Calculated properties

PBEsol+D3 gives orthorhombic LiRbBr2 (#71) a theoretical energy gap of 4.09 eV.

HSE06 predicts that the tetragonal Ni2CoTa(100) surface (#119) (9.1 Å thick film) has a theoretical energy gap of 0.00 eV.